DFT results

Formula & Symmetry & Case & Theory & Remark & Result \\
\hline
Sr2V0.467Co0.533O4 & I4/mmm & random alloy & DFT-HSE06 & One of its two starts of the spins gave no result, and may have been far lower, so its energies are only upper limits & computed band gap 1.26 eV \\
Zr3SiO8 & I-42m & interstitial Zr & DD-RSH-CAM & further charges may be stable & (+/0) level relative to the valence band maximum 5.73 eV; (+/0) level's depth below the conduction band minimum 1.02 eV \\
orthorhombic cesium chromate (Cs2CrO4) & Pnma & (001) surface, Cs-terminated, with 2 O beneath & DFT-r2SCAN & - & outward shift δz of outer Cs atoms with respect to mid-slab -0.10 Å \\
monoclinic gallium(III) oxide & - & nearest-neighbor Ca_Ga–Li_Ga pair & PBE0 & the host may rearrange around Ca_Ga–Li_Ga(+1) & (+/0) level relative to the valence band maximum 1.18 eV \\
tetragonal Ag2AlBSe4 & I-4 & point defect Si_B & r2SCAN with HSE06 band edges & - & (+/−) level relative to the valence band maximum 1.94 eV; (+/−) level's depth below the conduction band minimum 0.43 eV \\
Heusler alloy Ru2TiGe & - & (100) surface, terminated by a half layer of Ru, with TiGe beneath & DFT-r2SCAN & - & outward shift δz of outer Ru atoms with respect to mid-slab -0.24 Å \\
CdI2-type vanadium diiodide & P-3m1 & (10-13) surface, I-terminated, with I, V and I beneath, from the bulk band edges & r2SCAN+U+rVV10 & - & ionisation energy 6.25 eV \\
CaZrGeO5 & P-1 & O vacancy, site 2i at 0.07 0.66 0.87, in the growth that favours it most & r2SCAN with HSE06 band edges & further charges may be stable & defect formation energy with EF halfway between the VBM and CBM 1.15 eV \\